Computed values

We ran r2SCAN+rVV10 on orthorhombic BiAsS3 (001) (space group Pnma) (19.5 Å thick) and found that its theoretical band gap is 1.1 eV. When monoclinic Ca2ZnNAs (010) (space group P2_1/m) (7.6 Å thick) is calculated with hybrid DFT (HSE06), the theoretical band gap is 1.7 eV. We ran hybrid DFT (HSE06) on tetragonal CoNi2Cu2Al5 (110) (space group P4mm) (8.2 Å thick) and found that its theoretical band gap is 0.0 eV. When tetragonal Zr2ZnAl (100) (space group I4/mmm) (10.7 Å thick) is calculated with DFT (PBEsol), the theoretical band gap is 0.0 eV. We ran hybrid DFT (HSE06) on Ag4In4TeSe7 (space group P1) and found that its theoretical band gap is 0.6 eV. We ran hybrid DFT (HSE06) on rhombohedral Zr2TaMoC4 (space group R3m) and found that its theoretical band gap is 0.0 eV. When orthorhombic CoAu3Ni3 (space group Imm2) is calculated with hybrid DFT (HSE06), the theoretical band gap is 0.0 eV. We ran hybrid DFT (HSE06) on hexagonal Ti5Ru (10-10) (space group P6_3/mmc) (14.1 Å thick) and found that its theoretical band gap is 0.0 eV.